Simulation summary

* isolated Pb atom adsorbed on the basal plane of single-layer 1T-PtS2: rev-vdW-DF2 (remark: the same calculation in r2SCAN+rVV10 missed its lab check on barriers) lowest hopping diffusion barrier 0.067 eV
* single Bi atom adsorbed on clean NiAl(110): RPBE (remark: the same calculation in r2SCAN+rVV10 missed its lab check on barriers) lowest hopping diffusion barrier 0.404 eV, hopping diffusion barrier along the second easiest direction 0.476 eV
* a single Pd adatom on Si(100)-(2×1), with one Cl on each dimer atom: HSE06//r²SCAN+rVV10 (remark: the same calculation in r2SCAN+rVV10 missed its lab check on barriers; the adatom is metastable, as it's lower once it enters or rearranges the surface; it may sink or react before it hops) lowest hopping diffusion barrier 0.146 eV, hopping diffusion barrier along the second easiest direction 0.747 eV
* a single Cu adatom on Al(111) with Ag in a quarter of its top layer: RPBE (remark: not checked against measurements; the added element's arrangement is assumed) lowest hopping diffusion barrier 0.310 eV, exchange diffusion barrier with a surface atom 0.448 eV